Computed values

Calculations on the band of the O-H stretch of OH bonded to Hf (3 modes per cell) on OH-covered monoclinic HfO2(-111) (2.3 terminal OH nm⁻², 2.3 bridging OH nm⁻²) (1.3 nm² cell) with r2SCAN+rVV10 (remark: not checked against measurements) yield an integrated IR absorption intensity per cell, polarised along the surface normal of 40 km/mol.
With r2SCAN+rVV10, we obtain for the band of the wag of SiH2 bonded to Cl and Si (one mode per cell) at the reacting site after the step SiH2Cl2(g) → SiH2Cl* + Cl* (at the two atoms of one dimer (bare Si and bare Si)) on otherwise H-terminated Si(001)-2×1 (2.4 nm² cell) (remark: not checked against measurements; this method's intensities are noisy on Si and Ge, and weak ones by twofold or more; the product may have lower forms) an integrated IR absorption intensity per cell, polarised along the surface normal of 100 km/mol.
Calculations on the band of the Mo-O stretch of O bonded to Ge and Mo (mixed with the Ge-O stretch of O bonded to Ge and Mo; one mode per cell) at the reacting site after the step O-H* + MoO2Cl2 → O-MoO2Cl* + HCl on 2×1-reconstructed (100) face of germanium with each row consisting of identically oriented OH–Ge–Ge–H dimers (1.3 nm² cell) with GGA-PBEsol (remark: not checked against measurements; the product may have lower forms; rough, from few k-points) yield an infrared intensity per cell, sum of the two in-plane polarizations of 1300 km/mol.
With rev-vdW-DF2, we obtain for the band of the skeletal bend at CH bonded to two C (the 2nd highest in wavenumber of 3 such; one mode per cell) at the reacting site after the step O-H* + SiPh(OMe)3 → O-SiPh(OMe)2* + MeOH on amorphous SiO2 slab bearing 4.1 OH per square nanometer of surface (1.5 nm² cell) (remark: not checked against measurements; one small patch, and a learned potential made the glass; the product may have lower forms) an integrated IR absorption intensity per cell, polarised along the surface normal of 0.1 km/mol.
Calculations on the band of the Al-F stretch of F bonded to Al (mixed with the motion of the slab's own bonds; the higher in wavenumber of 2 such; one mode per cell) on fluorinated α-Al2O3(1-102), with 8.2 terminal F and 8.2 bridging F per nm² (1.2 nm² cell) with GGA-PBEsol (remark: not checked against measurements) yield an integrated IR absorption intensity per cell, polarised along the surface normal of 530 km/mol.
With GGA-PBEsol, we obtain for the band of the O-C stretch of CH3 bonded to O (one mode per cell) at the reacting site after the step N-H* + Hf(MeCp)2Me(OMe) → N-Hf(MeCp)2(OMe)* + CH4 on β-Si3N4(0001) covered with NH2 (6.0 nm⁻²) and NH (6.0 nm⁻²) (1.5 nm² cell) (remark: not checked against measurements; the product may have lower forms) an integrated IR absorption intensity per cell, polarised along the surface normal of 3.5 km/mol.
Calculations on the band of the bend of NH bonded to Al and Hf (mixed with the symmetric N-C stretch of CH3 bonded to N; the higher in wavenumber of 2 such; one mode per cell) at the reacting site after the step N-H* + Hf(NMe2)4 → N-Hf(NMe2)3* + HNMe2 on saturated AlN(10-10) with one Al–NH2 bond per topmost Al and one N–H bond per topmost N (0.9 nm² cell) with GGA-PBEsol (remark: not checked against measurements; the product may have lower forms; rough, from few k-points) yield an infrared intensity per cell, sum of the two in-plane polarizations of 250 km/mol.
With rev-vdW-DF2, we obtain for the band of the S-C stretch of CH2 bonded to C and S (mixed with the skeletal bend at Mo bonded to 10 Mo and S; one mode per cell) at the reacting site after the step EtSH → SEt* + H* (EtSH dissociates at a bond to H) on bare (110)-oriented Mo (1.1 nm² cell) (remark: not checked against measurements; the product may have lower forms) an integrated IR absorption intensity per cell, polarised along the surface normal of 0.4 km/mol.